r2SCAN run on ZrNb2VN4 in P2/m, spins alternating (010) planes finished: net magnetic moment μ = 0.0 μB per atom
PBEsol run on MnH2 (manganese dihydride) in I4/mmm (remark: not the ground state) finished: net magnetic moment μ = 0.0 μB per atom
HSE06 run on CoCu7 in Fm-3m (remark: not the ground state) finished: net magnetic moment μ = 0.3 μB per atom
r2SCAN run on RaSrCaFeS6 in F-43m, ferromagnetic finished: net magnetic moment μ = 0.4 μB per atom
r²SCAN+rVV10 run on CrSI in Pmmn finished: net magnetic moment μ = 1.0 μB per atom
r2SCAN run on Mn5Co6Si in Immm, (001)-plane biaxial strain: +4.5% finished: net magnetic moment μ = 1.8 μB per atom
r²SCAN+SOC run on Li3UO4 in I4/mmm finished: net magnetic moment μ = 0.1 μB per atom
PBEsol run on Co3PdPt2 in Amm2, spins alternating (010) planes finished: net magnetic moment μ = 0.0 μB per atom
optPBE-vdW run on TiCo5As in P4/mmm finished: net magnetic moment μ = 0.5 μB per atom
r2SCAN run on VCuTe2 in P21/m finished: net magnetic moment μ = 0.5 μB per atom
PBEsol run on TiMnIrCu in P42/mmc finished: net magnetic moment μ = 0.6 μB per atom
vdW-DF run on BaFe4O7 in P63/m (remark: not the ground state) finished: net magnetic moment μ = 1.4 μB per atom